{"formula": "hydroxylated anatase TiO2(001) surface (4.7 terminal OH/nm²)", "case": "surface Ti atom (bonded to 6 O, and to O of the adsorbate; 3.9 Å below the adsorbate-free surface's top heavy atom) beside adsorbed atomic O, θ = 0.78 nm⁻²", "xc": "HSE06 ΔSCF on r²SCAN+rVV10 geometries", "remark": "the real surface's full reconstruction is left out; a bond of the surface opens; less sure for a transition metal in a compound", "EB(Ti 2p3/2) − EB(substrate Ti 2p3/2) [eV]": -0.09}
{"formula": "TiN(111) with a full NH adlayer extending the nitrogen sublattice", "case": "Ti atom (in C6H18N3Ti; bonded to 3 N, and to 3 N of the surface) of the adsorbed product of the step N-Ti(NEtMe)3* + NH3 → N-Ti(NH2)(NEtMe)2* + HNEtMe (earlier: Ti(NEtMe)4 binds at N-H and loses NEtMe as HNEtMe), θ = 1.08 nm⁻²", "xc": "r²SCAN ΔSCF on r²SCAN+rVV10 geometries", "remark": "not checked against measurements; an idealized termination; the product may have lower forms; less sure for a transition metal in a compound", "core-level Ti 2p3/2 binding-energy shift (relative to Ti bonded to 4 N in gaseous Ti(NEtMe)4, after adding the adsorbate-free surface's work function) [eV]": -2.21, "initial-state part of the Ti 2p3/2 shift (relative to Ti bonded to 4 N in gaseous Ti(NEtMe)4, after adding the adsorbate-free surface's work function) [eV]": 0.23, "final-state (screening) part of the Ti 2p3/2 shift (relative to Ti bonded to 4 N in gaseous Ti(NEtMe)4, after adding the adsorbate-free surface's work function) [eV]": -2.44}